DFT results

[r²SCAN molecular dynamics] bare W(110), one impact of a neutral 25 eV F atom, incident along the normal, on a line that passes 0.87 Å from W at the top and 0.84 Å from W 2.1 Å below the top, slab at 0 K, depths below the host's highest atom, negative above it (remark: one trajectory, not a mean): projectile kinetic energy at 0.5 fs = 26.97 eV, projectile kinetic energy at 4.3 fs = 28.29 eV, projectile kinetic energy at 8 fs = 29.22 eV, projectile kinetic energy at 11.8 fs = 20.71 eV, projectile kinetic energy at 13.8 fs = 11.58 eV, projectile kinetic energy at 17 fs = 18.30 eV
[r²SCAN molecular dynamics] uncovered Cu(111) substrate, one impact of a neutral 15 eV Ar atom, normally incident, aimed 0.71 Å from one top-layer Cu atom and 1.90 Å from another, substrate temperature 0 K, depths relative to the highest substrate atom, negative above it (remark: one trajectory, not a mean): projectile kinetic energy at 53 fs = 2.24 eV, projectile kinetic energy at 70.6 fs = 3.08 eV, projectile kinetic energy at 86.8 fs = 3.59 eV, projectile kinetic energy at 102.3 fs = 3.75 eV, projectile kinetic energy at 117.5 fs = 3.79 eV, projectile kinetic energy at 132.7 fs = 3.79 eV
[r²SCAN molecular dynamics] uncovered Ru(0001) substrate, one impact of a neutral 5 eV F atom, normal incidence, aimed 0.1 Å from the topmost Ru atom, impact parameters 0.10 Å to top-layer Ru and 1.48 Å to Ru lying 2.0 Å below the top, slab temperature 0 K, at maximum force on the projectile (remark: the total energy wasn't well conserved; one trajectory, not a mean): E_kin of the projectile = 0.03 eV
[r²SCAN molecular dynamics] bare Si(100), with buckled dimers (p(2×2)), one impact of a neutral 12 eV He atom, incident along the normal, on a line that passes 1.79 Å from Si at the top and 0.84 Å from Si 1.4 Å below the top, slab at 0 K, depths below the host's highest atom, negative above it (remark: one trajectory, not a mean): projectile kinetic energy at 0.5 fs = 11.93 eV, projectile kinetic energy at 3.3 fs = 11.73 eV, projectile kinetic energy at 6 fs = 11.17 eV, projectile kinetic energy at 8.9 fs = 10.05 eV, projectile kinetic energy at 11.9 fs = 8.71 eV, projectile kinetic energy at 15.2 fs = 7.27 eV
[r²SCAN molecular dynamics] bare m-HfO₂(1̄11) surface, one impact of a neutral 15 eV Ar atom, incident along the normal, aimed at a point 0.1 Å from the highest Hf atom, on a line that passes 1.69 Å from O at the top and 0.10 Å from Hf 0.9 Å below the top, slab at 0 K, depths below the host's highest atom, negative above it (remark: one trajectory, not a mean): projectile kinetic energy at 1.3 fs = 15.02 eV, projectile kinetic energy at 8.9 fs = 15.04 eV, projectile kinetic energy at 16.6 fs = 14.96 eV, projectile kinetic energy at 24.3 fs = 14.10 eV, projectile kinetic energy at 32.7 fs = 7.45 eV, projectile kinetic energy at 38.4 fs = 0.34 eV
[r²SCAN molecular dynamics] uncovered Pt(111) substrate, one impact of a neutral 14.3 eV Xe atom, incident axis tilted 45° from the surface normal, two top-layer Pt atoms 1.72 and 1.99 Å off axis, slab T = 0 K, depth from the top host atom (+ below, − above) (remark: one trajectory, not a mean): projectile kinetic energy at 1.3 fs = 14.36 eV, projectile kinetic energy at 16.5 fs = 14.40 eV, projectile kinetic energy at 30.6 fs = 14.40 eV, projectile kinetic energy at 44.8 fs = 14.30 eV, projectile kinetic energy at 59 fs = 13.76 eV, projectile kinetic energy at 73.9 fs = 11.16 eV